Y3ZrO (Pm-3m), neutral O vacancy, 40-atom cell | OFR2 | DOS within ~0.4 eV of E$_{F}$ 1.211 states/eV per atom